DFT results

According to r2SCAN+rVV10, Ce2SeS2 [Immm] has a calculated energy gap of 0.59 eV.
At the HSE06 hybrid DFT level, Sr2BiInSe5 [Cmc21] shows a calculated energy gap of 1.80 eV.
According to HSE06 hybrid DFT, Cs2MgMnCl6 [Fm-3m] has a calculated energy gap of 5.13 eV.
At the HSE06 hybrid DFT level, Tl4Sm3DyS8 [R-3m] (remark: 4f levels left out) shows a calculated energy gap of 2.14 eV.
At the GW (G0W0 from HSE06) level, Sb4As2Se3 [C2/m] shows a calculated energy gap of 0.00 eV.
At the HSE06 hybrid DFT level, PbBi2F8 [C2/m] shows a calculated energy gap of 5.74 eV.
At the HSE06 hybrid DFT level, Fe9Ga7O24 [P1] shows a calculated energy gap of 3.36 eV.
At the HSE06 hybrid DFT level, CsCoAsCl6 [C2] shows a calculated energy gap of 3.73 eV.
At the HSE06 hybrid DFT level, KLiInCl3 [P21/m] shows a calculated energy gap of 3.86 eV.
According to HSE06 hybrid DFT, SnBiP [C2/m] has a calculated energy gap of 0.00 eV.
At the HSE06 hybrid DFT level, Cm5Nb2O12 [C2/m] shows a calculated energy gap of 1.59 eV.
At the HSE06 hybrid DFT level, SrAg2SnSeS3 [P1] shows a calculated energy gap of 0.95 eV.
At the HSE06 hybrid DFT level, Ag2Br2Cl [C2/m] shows a calculated energy gap of 0.00 eV.
According to HSE06 hybrid DFT, ZnNiMnF6 [P-31c] has a calculated energy gap of 4.74 eV.
At the GW (G0W0 from r2SCAN) level, Sr2Al2O5 [Ima2] shows a calculated energy gap of 5.55 eV.
At the r2SCAN+U level, NiCr2PaO8 [I-4m2] shows a calculated energy gap of 0.23 eV.
According to HSE06 hybrid DFT, C6H6Br3N [P21/m] has a calculated energy gap of 4.52 eV.
At the HSE06 hybrid DFT level, LaAuOTe [Cmme] shows a calculated energy gap of 1.17 eV.
At the HSE06 hybrid DFT level, Ce3ONS2 [C2/m] shows a calculated energy gap of 1.63 eV.
According to HSE06 hybrid DFT, vanadium pentafluoride [Pnma] has a calculated energy gap of 4.79 eV.
According to HSE06 hybrid DFT, CrHfSe4 [C2/m] has a calculated energy gap of 0.00 eV.
At the r2SCAN+rVV10 level, Rb3Ag2RhCl9 [P-3m1] shows a calculated energy gap of 0.00 eV.
At the HSE06 hybrid DFT level, C15H10Cl2N4O2 [P-1] shows a calculated energy gap of 3.59 eV.
At the r2SCAN meta-GGA level, Ti2Mn3Sb2 [R3m] shows a calculated energy gap of 0.00 eV.